Computed values

| compound | system | method | remark | C_Q(¹⁷O) [MHz] |
|---|---|---|---|---|
| a-InGaZnO4 | O atom (bonded to 1 In and 3 Zn; 2.84 Å from the defect) at interstitial H (charge -1; as a hydroxyl; nearest metals Zn at 2.5 Å, Ga at 2.7 Å, Zn at 2.7 Å, In at 2.8 Å and Zn at 2.8 Å) | LAK on r²SCAN geometries | such values missed their lab check; a learned potential made the glass; metals trap two of the electrons, and in HSE06 such forms are almost never as stable as charge +1; includes a lasting rearrangement of the glass | 1.07 |